{"formula": "ClI", "sg": "P21/c", "xc": "HSE06+D3", "calculated minimum direct band gap [eV]": 2.483}
{"formula": "Zr3BN", "sg": "R32", "xc": "SevenNet-0 (machine-learned potential)", "remark": "without LO-TO splitting", "highest phonon wavenumber at q = 0 (without LO–TO splitting) [1/cm]": 688}